Simulation summary

Task: estimate the r²SCAN+rVV10 result for yttrium indium sulfide (YInS3) [R3m].
Answer: mean electron mass within the layers 0.23 mₑ

Q: What does r²SCAN+rVV10 give for indium gallium sulfide (InGaS3) [Cmc2_1]?
A: The mean electron mass within the layers is 0.25 mₑ.

Q: What does r²SCAN+D4 give for NbS2Br2 [C2/m]?
A: The mean electron mass within the layers is 1.00 mₑ.

Q: What does r²SCAN+rVV10 give for 1T-ZrS2?
A: The mean electron mass within the layers is 0.55 mₑ.